Computed values

Q: What does r2SCAN give for Al₄AsP₃ (P4̄3m, cubic)?
A: The electron effective mass is 0.30 m_e.

Task: estimate the PBEsol result for Hf₂Ca₂SiCl₅ (Immm, orthorhombic).
Answer: formation energy -1.6 eV/atom

Task: estimate the PBE+U result for NiBa₂O₃F (P4/nmm, tetragonal).
Answer: formation energy -2.6 eV/atom

Task: estimate the PBEsol result for Si₅C (P3m1, trigonal).
Answer: density of states within about 0.2 eV of the Fermi level 0.134 states/eV per atom, Drude plasma energy (mean over directions) 1.997 eV, Drude plasma energy (in the basal plane) 2.218 eV, Drude plasma energy (along c) 1.458 eV, resistivity times mean free path, ρλ (mean over directions) 53.88 10⁻¹⁶ Ω m² and resistivity times mean free path, ρλ (in the basal plane) 44.66 10⁻¹⁶ Ω m²